With r2SCAN+rVV10, we obtain for the Cd2Ge2SbAs3(110) surface (#5) a surface energy γ of 0.8 J m⁻².
Calculations on a helium interstitial (He_i) in ScNi3As2 (#12) with r2SCAN yield a binding energy Eb of one inserted He atom of -2.22 eV, a partial atomic volume of a single added He atom of 9.6 Å³ and a difference in total cell magnetic moment (with minus without one interstitial He atom) of 0.00 μB.
Calculations on the (001) surface of anti-Ruddlesden-Popper Sr4Sb2O (I4/mmm) with the study of adsorption in HSE06+D4 (starting from r2SCAN+rVV10's structures) (remark: at this coverage) yield a HSE06+D4 adsorption energy of hydrogen of 1.17 eV.
With r2SCAN, we obtain for KMgSb (#129) an ε_elec from r2SCAN of 6.57.
With r2SCAN, we obtain for Ca7AgNb8F48 (#2) (remark: the magnetic order is undecided) a net magnetization of 0.1 Bohr magnetons per atom.
With r2SCAN, we obtain for a neutral calcium monovacancy (V_Ca) in Ca4PtGa3 (#25) a net moment change per monovacancy (ΔM_vac) of 0.00 μB.
Calculations on the Sc2Pt3Si5(010) surface (#36) with PET-MAD, on structures that it relaxed and DFT didn't (remark: on (010), S next to Sc, H to Sc and Si) yield a ΔE‡(H2S* dissociation, MLIP//MLIP) of 0.33 eV, an energy of the H2S dissociation transition state, optimised and evaluated with a machine-learned interatomic potential of -0.24 eV and a co-adsorption energy of neighbouring H2S fragments from a machine-learning interatomic potential at its own optimised geometries of -0.68 eV.
Calculations on PbHg7Zn8S16 (#1) with r2SCANh yield a ΔHf of -0.6 eV per atom.
With r2SCAN, we obtain for LaCoNi4 (#65) a site magnetic moment (max.) of 1.93 μB, a μ_0M_s of 0.44 T, a spin polarization ratio at the Fermi energy (absolute value) of 48 % and a FM stabilisation energy against the most favourable competing order of 51 meV per magnetic atom.
Calculations on YNi2Ga (#62) with r2SCAN+rVV10 yield a calculated density of 7.30 g/cm³, a formation energy ΔEcp relative to the most competing phases of 50 meV/atom, a cohesive energy per atom of 4.81 eV per atom and an electronic density of states at the Fermi level N(EF) of 0.66 per eV per atom.
With r2SCAN, we obtain for ScHf15Ti16Al16 (#164) a calculated density of 7.47 g/cm³, a formation energy ΔEcp relative to the most competing phases of 24 meV/atom, a cohesive energy per atom of 5.17 eV per atom and an electronic density of states at the Fermi level N(EF) of 0.84 per eV per atom.
Calculations on a neutral Cu vacancy in CuIn2Ga2Sb2PTe2 (I-4m2) with r2SCAN+rVV10 yield a net moment change per monovacancy (ΔM_vac) of 0.00 μB.
Calculations on α-MoTe2 with optB86b-vdW yield an exfoliation energy of 25.9 meV/Å².
With r2SCAN, we obtain for the (101) surface of ZnSnSb2 (I-42d) (remark: may be polar) a surface energy γ of 0.6 J m⁻².
With r2SCAN+rVV10, we obtain for PbS3 (#41) a net magnetization of 0.0 Bohr magnetons per atom.
Calculations on a zinc interstitial (Zn_i) in LuAlO3 (#62) with the study of a defect (r2SCAN, against HSE06's band edges) yield a defect formation energy (DFE) with EF at the center of the band gap, under defect-favoring growth conditions of 6.99 eV and a formation energy of the interstitial with the Fermi level at midgap, referenced to the pure element of 6.99 eV.
Calculations on Sr2Ca2Al15 (#166) with r2SCAN yield a calculated density of 2.84 g/cm³, a formation energy ΔEcp relative to the most competing phases of 116 meV/atom, a cohesive energy per atom of 3.38 eV per atom and an electronic density of states at the Fermi level N(EF) of 0.48 per eV per atom.
With r2SCAN+rVV10, we obtain for alpha-SnWO4 a ΔHf of -2.1 eV per atom. As measured, SnWO4 (phase not stated) has a formation enthalpy of -1163 kJ/mol (298 K).
With r2SCAN+U, we obtain for Rb2Tl2V2O7 (#164) an atomic volume of 19 Å³ per atom.
Calculations on Ca2P2Se6 (P21/c) with r2SCAN yield a bulk modulus B0 of 34 GPa.
Calculations on AlTaO4 (Pbcn) with r2SCAN yield a calculated density of 7.52 g/cm³, a formation energy ΔEcp relative to the most competing phases of -28 meV/atom and a cohesive energy per atom of 7.01 eV per atom. Experiment gives AlTaO4 (Pbcn) a density of 7.47 g/cm³ (alumotantite).
Calculations on BaPt2Al5 (Immm) with r2SCAN yield an atomic volume of 20 Å³ per atom.
Calculations on MgZnGe (#62) with r2SCAN+rVV10 yield a crystal elongation from the Wulff construction of 1.14, a flatness of the equilibrium crystal habit of 1.012, a fraction of the Wulff shape covered by the predominant {hkl} family of 23 %, a surface energy weighted by Wulff facet area fractions of 0.85 J m⁻², an energy of formation of a 5 nm nanocrystal of -0.028 eV per atom and an equilibrium morphology sphericity of 0.95.
Calculations on Ag2In2GeSe6 (Cc) with DD-RSH-CAM with spin-orbit coupling yield a calculated electronic band gap of 1.9 eV. Experiment gives it an optical gap of 1.55 eV (single crystal, 300 K).